ScZrAs2 (I41/amd) (temperature: 300) was studied in self-consistent phonons (a learned potential corrected by r2SCAN, on DFT's structure as the potential relaxed it when warm), where its lowest static frequency in the superlattice at 300 K by SCPH in a potential corrected to r2SCAN equals 39 cm⁻¹, its static frequency of the softest mode that doubles the cell at 300 K by SCPH in a potential corrected to r2SCAN equals 71 cm⁻¹, its static frequency of the lowest optical mode at Γ at 300 K by SCPH in a potential corrected to r2SCAN equals 98 cm⁻¹, its anharmonicity σ, with zero-point motion, at 300 K by SCPH in a potential corrected to r2SCAN equals 0.18, its volume at 300 K by SCPH in a potential corrected to r2SCAN equals 20.52 Å³ per atom and its vibrational free energy at 300 K by SCPH in a potential corrected to r2SCAN equals -14.5 meV per atom.
Within self-consistent phonons (a learned potential corrected by r2SCAN, on DFT's structure as the potential relaxed it when warm), Ti3Rh2In3 (P-62m) (temperature: 300) is found to have a lowest static frequency in the superlattice at 300 K by SCPH in a potential corrected to r2SCAN of 47 cm⁻¹, a static frequency of the softest mode that doubles the cell at 300 K by SCPH in a potential corrected to r2SCAN of 57 cm⁻¹, a static frequency of the lowest optical mode at Γ at 300 K by SCPH in a potential corrected to r2SCAN of 76 cm⁻¹, an anharmonicity σ, with zero-point motion, at 300 K by SCPH in a potential corrected to r2SCAN of 0.18, a volume at 300 K by SCPH in a potential corrected to r2SCAN of 17.79 Å³ per atom and a vibrational free energy at 300 K by SCPH in a potential corrected to r2SCAN of -26.4 meV per atom.
BaLa4Ag5 (P4/mmm) (temperature: 300) was studied in self-consistent phonons (a learned potential corrected by r2SCAN, on DFT's structure as the potential relaxed it when warm), where its lowest static frequency in the superlattice at 300 K by SCPH in a potential corrected to r2SCAN equals 12 cm⁻¹, its static frequency of the softest mode that doubles the cell at 300 K by SCPH in a potential corrected to r2SCAN equals 12 cm⁻¹, its static frequency of the lowest optical mode at Γ at 300 K by SCPH in a potential corrected to r2SCAN equals 24 cm⁻¹, its anharmonicity σ, with zero-point motion, at 300 K by SCPH in a potential corrected to r2SCAN equals 0.34, its volume at 300 K by SCPH in a potential corrected to r2SCAN equals 29.20 Å³ per atom and its vibrational free energy at 300 K by SCPH in a potential corrected to r2SCAN equals -92.1 meV per atom.